According to rev-vdW-DF2, a sheet of ZrNbTe4 (C2/m) (1 layer) (remark: doubtful: it includes the strain energy of another functional's geometry) has an E_f of -0.51 eV atom⁻¹.

At the DFT (LDA) level, Pb2TiRuO6 (Pm, #6) (remark: doubtful: it includes the strain energy of another functional's geometry) shows an E_f of -1.86 eV atom⁻¹.

At the BEEF-vdW level, Ta2CN (P-6m2, #187) (remark: doubtful: it includes the strain energy of another functional's geometry) shows an E_f of -0.68 eV atom⁻¹.

According to MACE-MPA-0 (machine-learned potential), Pb2SnSSe2 (P-3m1, #164) has an E_f of -0.52 eV atom⁻¹.

According to AM05, Zr2NiPt (Pmc2_1, #26) (remark: doubtful: it includes the strain energy of another functional's geometry) has an E_f of -0.75 eV atom⁻¹.

At the optPBE-vdW level, Ti4CuZn (P4/mmm, #123) (remark: doubtful: it includes the strain energy of another functional's geometry) shows an E_f of -0.14 eV atom⁻¹.

According to hybrid DFT (HSE06), YZr2Zn9 (R-3m, #166) (remark: doubtful: it includes the strain energy of another functional's geometry) has an E_f of -0.31 eV atom⁻¹.

At the DFT (r2SCAN) level, CaTiIr2Ge (I-4m2, #119) shows an E_f of -0.75 eV atom⁻¹.

According to DFT-PBEsol, V4CoOs3 (Im-3m, #229) has an E_f of -0.21 eV atom⁻¹.

At the r2SCAN+D3(BJ) level, Al4Te4BrClI2 (P1, #1) shows an E_f of -0.88 eV atom⁻¹.

According to hybrid DFT (HSE06), IrCoRhAl4 (Amm2, #38) has an E_f of -0.82 eV atom⁻¹.

At the PET-MAD-S 1.6 (machine-learned potential) level, Hf4TaNb2C7 (Cm, #8) shows an E_f of -0.97 eV atom⁻¹.

According to DFT-PBEsol, CdBe2Se2S (Cc, #9) has an E_f of -0.75 eV atom⁻¹.

According to hybrid DFT (HSE06), BaIr4In6 (I-42m, #121) (remark: doubtful: it includes the strain energy of another functional's geometry) has an E_f of -0.30 eV atom⁻¹.

At the DFT-PBEsol level, Mg5ZnGeO8 (Immm, #71) shows an E_f of -2.46 eV atom⁻¹.

According to DFT (r2SCAN), Au3Zn (R-3m, #166) has an E_f of -0.09 eV atom⁻¹.

At the hybrid DFT (HSE06) level, Sr3Au2Ga4 (C2/m, #12) (remark: doubtful: it includes the strain energy of another functional's geometry) shows an E_f of -0.59 eV atom⁻¹.

According to hybrid DFT (HSE06), Nb5Ni (Cmmm, #65) (remark: doubtful: it includes the strain energy of another functional's geometry) has an E_f of 0.02 eV atom⁻¹.

According to LAK, CaPtO3 (P6_322, #182) has an E_f of -1.80 eV atom⁻¹.

At the r2SCAN+rVV10 level, IrIn2 (I4/mcm) shows an E_f of -0.23 eV atom⁻¹.

At the DFT (r2SCAN) level, Hf5ZrS3 (R3, #146) shows an E_f of -1.17 eV atom⁻¹.

At the DFT (r2SCAN) level, Mg4CdHgSe6 (P1, #1) shows an E_f of -1.14 eV atom⁻¹.

At the rVV10 level, a free-standing 2D crystal of ScSbSeTe2 (C2/m, #12) (1 ML) shows an E_f of -0.71 eV atom⁻¹.

At the AM05 level, SrAu3 (R-3m, #166) shows an E_f of -0.46 eV atom⁻¹.

According to AM05, MgCu2SnSe4 (P-42m) (remark: doubtful: it includes the strain energy of another functional's geometry) has an E_f of -0.49 eV atom⁻¹.

At the mBEEF level, BaYLiSe3 (P2_1/m, #11) shows an E_f of -2.05 eV atom⁻¹.

At the PET-OMat-S (machine-learned potential) level, SnPb3Se2Te2 (Fmm2, #42) shows an E_f of -0.44 eV atom⁻¹.

According to PET-OMat-S (machine-learned potential), Co2Pd2Ni5 (C2/m) has an E_f of 0.02 eV atom⁻¹.

According to PET-OMat-S (machine-learned potential), Eu2Zn3In (Cm) has an E_f of -0.37 eV atom⁻¹.

According to SCAN, α-PbO2-type germanium dioxide (remark: doubtful: it includes the strain energy of another functional's geometry) has an E_f of -1.82 eV atom⁻¹. When GeO2 (hexagonal, P3121) is measured, the formation enthalpy is -551 kJ/mol (298 K).

According to revTPSS, Nb3WMo4 (P4/mmm) has an E_f of -0.11 eV atom⁻¹.

According to DFT-PBEsol, Sc2TiVO6 (R3, #146) (remark: not the ground state) has an E_f of -3.12 eV atom⁻¹.